Computed values

| Crystal | Case | Theory | Result |
|---|---|---|---|
| aqueous [NbCl6]⁻ | octahedral, singlet | B3LYP-D4/C-PCM with 12 explicit outer waters | average niobium–chlorine bond length 2.380 Å; number of H-bonds donated by the solute to the outer waters 0.00; count of accepted hydrogen bonds from outer-sphere water 2 |
| aqueous [NbOCl2(OH)2(H2O)]⁻ | octahedral, singlet | B3LYP-D4/C-PCM with 12 explicit outer waters | average niobium–chlorine bond length 2.508 Å; mean Nb–O(oxido) bond length 1.741 Å; ⟨r(Nb–O_OH)⟩ 1.958 Å; mean niobium–oxygen distance for inner-sphere water ligands 2.407 Å; number of H-bonds donated by the solute to the outer waters 4; count of accepted hydrogen bonds from outer-sphere water 7 |